Computed values

Ga diffusion along the (10-12)[1-210] symmetric tilt grain boundary in hcp Ru was studied in RPBE (remark: the same calculation in r2SCAN missed its lab check; may depend on the cell's width), where its activation energy in the easiest direction minus the bulk value equals -1.10 eV and its effective boundary activation energy with segregation, Q_gb + E_seg, minus the bulk activation energy (lowest-Q direction) equals -1.66 eV.